DFT results

Q: What does hybrid DFT (HSE06) give for the (110) surface plane of intermetallic Ba3Ca (space group P4/mmm, No. 123) (t_film = 16.9 Å)?
A: The work function is 2.44 eV.

Task: estimate the HISS result for a slab model of the (001) surface of intermetallic Mg6Pt5Ag (~14 Å thick ({101} of the parent tetragonal lattice), outermost Mg replaced by In).
Answer: work function 4.56 eV